DFT results

We ran DFT-r2SCAN on Li₂CdSiO₄ in I-42m and found that its calculated least direct gap is 3.95 eV. We ran DFT-r2SCAN on PdAg₂ in C2/m and found that its density is 10.89 g/cm³, its energy above competing phases is 7 meV/atom, its cohesive energy is 3.35 eV/atom and its states at Fermi level is 0.29 per eV per atom. We ran r2SCAN+U on Ca₂MnCr₂VO₈ in Pc and found that its volume is 10.4 Å³/atom. When the InVTe₂O₈(100) surface in P2₁/c is calculated with r2SCAN+rVV10, the ionization energy is 7.41 eV.